Simulation summary

[transition-state theory on HSE06-D3(BJ)//r2SCAN+rVV10] non-crystalline SiO2 with 4.1 surface OH groups per square nanometer, reaction [C2H3O2]* + Hf(MeCp)2Me(OMe) → Me* + [C2H3O2]Hf(MeCp)2(OMe) (Hf(MeCp)2Me(OMe) = methoxo(methyl)bis(methylcyclopentadienyl)hafnium) at a full inhibitor layer of acetic acid (bound by AcOH + OH* → C2H3O2* + H2O; 3.4 per nm²), less one molecule per cell,, in-plane cell area 1.45 nm², pressure of the gas 10 Pa (remark: not checked against measurements; an unconfirmed saddle; one patch of a glass that a learned potential made; the separated products may be too high; the slab has a lower form; with estimated vibrations): log10 of the net rate per site in s⁻¹ at 150 °C, ignoring competing reactions = -15.8, log10 of the net rate per site in s⁻¹ at 250 °C, ignoring competing reactions = -13.2, log10 of the net rate per site in s⁻¹ at 350 °C, ignoring competing reactions = -11.4